Task: estimate the HSE06 on r2SCAN geometries result for the 24 Zn atoms in amorphous InGaZnO4 (cooled at 3 K/ps) (defect-free, quenched sample 3) (remark: such values missed their lab check; a learned potential made the glass).
Answer: average magnitude of the ⁶⁷Zn quadrupole coupling constant C_Q over all Zn atoms 24.7 MHz, mean absolute ⁶⁷Zn quadrupolar coupling constant C_Q over the 18 sites coordinated by 4 O atoms 25.6 MHz and mean absolute ⁶⁷Zn quadrupolar coupling constant C_Q over the 6 sites coordinated by 5 O atoms 21.9 MHz